First-principles data

formula  space group  system  method  remark  work function φ [eV]  lab value
zirconium mononitride (ZrN)  P6₃/mmc, no. 194  (101̄0)-oriented surface, 8.3 Å thick film  DFT (PBE)  -  3.42  ZrN (Fm-3m): work function = 3.9 eV
tungsten (W)  Im3̄m, no. 229  (111)-oriented surface, 14.6 Å thick film  DFT (PBE)  -  4.14  work function = 4.46 eV (single crystal, (111) face, field emission)
iron (Fe)  Fm3̄m, no. 225  (110)-oriented surface, 9.6 Å thick film  DFT (PBEsol)  doubtful  4.58  Fe (phase not stated): work function = 4.5 eV (single crystal, (110) face, stepped surface)
CuCa₂O₂Br₂  -  neutral Br vacancy (V(Br)) in a sheet, 28 atoms/cell  DFT (PBEsol)  doubtful  4.69  -
NiGe  -  (100) film, about 8 Å thick, with Si for the outermost Ge  DFT (PBEsol)  -  4.82  -
TiWO₄  Pmn2₁, no. 31  (100)-oriented surface, 7.1 Å thick film  DFT (PBEsol)  -  3.71  -
germanium monoselenide (GeSe)  -  substitutional Tl impurity at the Ge site (Tl(Ge)) in a sheet, doped with 25% thallium  DFT (PBEsol)  doubtful  4.37  -
Re2AlB2  Cmmm  (110) surface, 5.8 Å film  DFT-LDA  -  5.09  -
Al₂NiCo  P2₁, no. 4  (100)-oriented surface, 9.2 Å thick film  DFT (PBE)  -  4.55  -
SnGe  R3̄m, no. 166  (0001)-oriented surface, H-terminated 14.3 Å slab  DFT-LDA  -  4.56  -
palladium silicide (Pd₂Si)  P6̄2m, no. 189  (101̄0)-oriented surface, 5.6 Å thick film  r2SCAN meta-GGA  -  4.71  Pd2Si (P-62m): work function = 5.1 eV
NaCl-type tin(II) selenide  -  (110)-oriented surface, 10.5 Å thick film  DFT (PBEsol)  -  4.21  SnSe (Pnma): work function = 3.9 eV
TaNb3V2C6  C2/m  (100) surface, 4.6 Å film  r2SCAN meta-GGA  -  4.18  -
NiPdGeSi  Pmn2₁, no. 31  (100)-oriented surface, 5.2 Å thick film  DFT (PBE)  -  4.45  -
IrTiSi₂  -  (100)-cut slab, ~8 Å thick, indexed on the ordered crystal's axes, outermost Ir replaced by Ru  DFT (PBEsol)  -  4.76  -
AgCo  R3̄m, no. 166  (112̄0)-oriented surface, 9.5 Å thick film  DFT (PBE)  -  4.21  -
MoSiC₂  P6₃mc, no. 186  (112̄0)-oriented surface, 4.7 Å thick film  DFT (PBE)  -  4.67  -
La2Ni2In  P4/mbm  (100) surface, 3.8 Å film  DFT (PBEsol)  -  2.49  -
rock-salt scandium phosphide  Fm3̄m, no. 225  (110)-oriented surface, 9.3 Å thick film  DFT (PBEsol)  -  4.34  -
CrTa₂Si₆  C222, no. 21  (001)-oriented surface, 6.5 Å thick film  r2SCAN+rVV10  doubtful  3.94  -
Ti4Al2CN  P-3m1  (11-20) surface, 4.5 Å film  r2SCAN meta-GGA  -  3.77  -
NiCuSe2S2  P2/m  (110) surface, 5.8 Å film  DFT (PBEsol)  -  5.10  -
BaAl4  I4/mmm  (100) surface, 13.6 Å film  r2SCAN meta-GGA  -  3.44  -
h-tungstic oxide  P6/mmm, no. 191  (112̄0)-oriented surface, 12.3 Å thick film  DFT (PBEsol)  -  6.53  WO3 (phase not stated): work function = 6.7 eV (approximate, oxide layer formed on WSe2)